r2SCAN predicts that ZrTaGe₂ (Immm) has a calculated band gap of 0.0 eV.
LDA gives AgCuNiSn (F-43m) an average volume per atom of 14 Å^3/atom.
PBEsol predicts that ordered Cd₀.₂₅Mg₀.₇₅S₀.₇₅Se₀.₂₅ (P3m1) has a θD from the mean sound velocity of 271.4 K.
PBE predicts that Nb2CN (Imma) (+0.5% uniaxial strain along [100]) has a strain energy of 0.440 meV per atom and a σ_uniaxial (tensile > 0) of 2.084 GPa.
PBE gives PbZn₂PAs (P4mm) an average volume per atom of 24 Å^3/atom.
PBE gives Ti₂NbN₃ (P-3m1) (uniaxial strain ∥ [0001]: +1.5%) an average strain perpendicular to the loading direction of -0.459 %.
WC predicts that Fe₅CdO₈ (F-43m) has a magnetic moment per atom of 1.0 μB per atom.
GLLB-SC gives Li₂W₂O₇ (P-1) ((001) in-plane biaxial strain of +2%) (remark: doubtful) a directionally averaged hole effective mass (harmonic mean) of 5.074 mₑ.